Task: estimate the r²SCAN result for Zn₂Ni₂Ge (space group P3̄m1, no. 164).
Answer: modulus of elasticity in shear 61 GPa and elastic modulus (E) 161 GPa

Q: What does r²SCAN+D4, from the optical spectrum give for Tm₄S₃ (space group R3̄m, no. 166)?
A: The free-carrier plasma energy is 2.63 eV.

Task: estimate the phonons alone in r²SCAN, at 300 K result for Mo3B2 (space group P4/mbm).
Answer: electron mean free path λ at 300 K (r2SCAN, with any SOC correction) 4.5 nm and ρ_ph(300 K) from r2SCAN with any SOC correction 21.53 uOhm cm

Q: What does perturbation theory (r²SCAN) give for TaCu₂RbS₄ (space group Ama2, no. 40)?
A: The ε_inf specified in the AMSET settings is 4.7.

Task: estimate the r²SCAN+rVV10, harmonic result for Sc₃SbTe₂ (space group Immm, no. 71).
Answer: minimum r2SCAN phonon frequency at cell-doubling zone-boundary points (negative if imaginary) 49 cm⁻¹, r2SCAN wavenumber of the highest optical mode at Γ excluding the non-analytical term 225 cm⁻¹, lowest zone-centre optical mode frequency calculated with r2SCAN (negative if imaginary) 59 cm⁻¹, r²SCAN mean phonon frequency 139 cm⁻¹, phonon zero-point energy computed with the r2SCAN functional 25.9 meV/atom and high-to-low edge ratio of the lowest-lying vibrational band gap at the r2SCAN level (1 if no gap opens) 1

Q: What does HSE06 with spin-orbit coupling where it matters, averaged at 300 K, over all directions give for AlZnPSe (space group Pmm2, no. 25)?
A: The direction-averaged hole mass from HSE06 is 0.48 m0.

Q: What does r²SCAN give for Tl₃HgEr₅ (space group P6₃/mcm, no. 193)?
A: The ΔH_f is -0.49 eV per atom.

Task: estimate the r²SCAN result for Ca₃Li₄P₄ (space group Immm, no. 71).
Answer: lattice thermal conductivity along the a axis at 300 K from the Boltzmann transport equation with r2SCAN 6.05 W m-1 K-1, lattice thermal cond. κ_latt ∥ b (T = 300 K, r2SCAN, Boltzmann eq.) 4.06 W m-1 K-1, c-axis lattice thermal conductivity at 300 K from the Boltzmann transport equation with r2SCAN 3.37 W m-1 K-1, MFP below which phonons contribute 50% of κ_lat at 300 K (r²SCAN, BTE) 18.0 nm, κ_L (avg., isotopically pure, 300 K, r2SCAN-BTE) 4.60 W m-1 K-1 and 4-phonon to total scattering rate ratio for heat-carrying modes (phonon BTE, r2SCAN, 300 K) 8.8 %